Simulation summary

Calculations on an In atom (bonded to 6 O at 2.12 to 2.26 Å) in a-InZnO (In:Zn = 1:2) (defect-free, quenched sample 4) with r2SCAN (remark: such values missed their lab check, which had only other elements; a learned potential made the glass) yield an indium-115 quadrupolar coupling C_Q of -171 MHz and an asymmetry parameter η of the electric field gradient tensor of 0.84.
Calculations on an In atom (bonded to 6 O; 3.88 Å from the defect) at an O vacancy (charge +2; the missing O was bonded to 2 In, 1 Ga and 1 Zn; nearest metals In at 2.3 Å, Zn at 2.3 Å, In at 2.9 Å, Ga at 2.9 Å and Ga at 3.4 Å) in non-crystalline In–Ga–Zn oxide with [In]:[Ga]:[Zn] = 2:3:1 with HSE06 on r2SCAN geometries (remark: such values missed their lab check, which had only other elements; a learned potential made the glass) yield an indium-115 quadrupolar coupling C_Q of -156 MHz.
With r2SCAN, we obtain for an In atom (bonded to 5 O; 3.97 Å from the defect) at interstitial H (charge +1; as a hydroxyl; nearest metals Ga at 2.6 Å, Ga at 2.6 Å, Ga at 2.7 Å, Ga at 3.1 Å and In at 3.3 Å) in amorphous In-Ga oxide (In:Ga = 1:2) (remark: such values missed their lab check, which had only other elements; a learned potential made the glass; includes a lasting rearrangement of the glass) an indium-115 quadrupolar coupling C_Q of 198 MHz and an asymmetry parameter η of the electric field gradient tensor of 0.37.
With HSE06 on r2SCAN geometries, we obtain for an In atom (bonded to 5 O at 2.03 to 2.34 Å) in amorphous In2O3 (defect-free, quenched sample 5) (remark: such values missed their lab check, which had only other elements; a learned potential made the glass) an indium-115 quadrupolar coupling C_Q of -276 MHz.
With r2SCAN, we obtain for an In atom (bonded to 5 O at 2.07 to 2.23 Å) in a-InGaO (In:Ga = 2:1) (defect-free, quenched sample 5) (remark: such values missed their lab check, which had only other elements; a learned potential made the glass; the sign means little, as η is near 1) an indium-115 quadrupolar coupling C_Q of -194 MHz and an asymmetry parameter η of the electric field gradient tensor of 0.98.
Calculations on an In atom (bonded to 5 O; 3.98 Å from the defect) at an O vacancy (charge +2; the missing O was bonded to 4 In; nearest metals In at 2.2 Å, In at 2.3 Å, In at 2.4 Å, In at 2.8 Å and Zn at 3.2 Å) in amorphous In-Zn oxide (In:Zn = 1:1) with HSE06 on r2SCAN geometries (remark: such values missed their lab check, which had only other elements; a learned potential made the glass) yield an indium-115 quadrupolar coupling C_Q of 237 MHz.
Calculations on an In atom (bonded to 6 O; 3.46 Å from the defect) at interstitial H (charge +1; as a hydroxyl; nearest metals Ga at 2.4 Å, Ga at 2.5 Å, Ga at 2.6 Å, Ga at 3.0 Å and Ga at 3.4 Å) in amorphous In-Ga oxide (In:Ga = 1:5) with LAK on r2SCAN geometries (remark: such values missed their lab check, which had only other elements; a learned potential made the glass) yield an indium-115 quadrupolar coupling C_Q of 187 MHz.
With r2SCAN, we obtain for an In atom (bonded to 6 O; 3.66 Å from the defect) at an O vacancy holding one H (charge -1; as H on metal; the missing O was bonded to 1 In, 2 Ga and 1 Zn; nearest metals Ga at 1.8 Å, In at 1.9 Å, Ga at 2.3 Å, Zn at 2.3 Å and Ga at 3.5 Å) in non-crystalline In–Ga–Zn oxide with [In]:[Ga]:[Zn] = 3:2:1 (remark: such values missed their lab check, which had only other elements; a learned potential made the glass; metals trap two of the electrons, and in HSE06 such forms are almost never as stable as charge +1) an indium-115 quadrupolar coupling C_Q of -118 MHz and an asymmetry parameter η of the electric field gradient tensor of 0.18.